HSEsol gives Ba<sub>4</sub>BiOP (I4mm) (under +2.25% shear between [100] and [001]) a computed min. direct gap of 1.028 eV, a strain energy of 0.914 meV atom⁻¹ and a tangential stress of 0.384 GPa. rev-vdW-DF2 gives Bi<sub>2</sub>PtZr<sub>6</sub> (P-62m) (remark: doubtful: it includes the strain energy of another functional's geometry) an E<sub>f</sub> of -0.54 eV atom⁻¹.